Simulation summary

DFT-HSE06 gives tetragonal BaCo₂B₂ (I4/mmm) a calculated band gap of 0.0 eV. DFT-HSE06 gives tetragonal rubidium bisulfide (I4/m) a calculated band gap of 4.6 eV.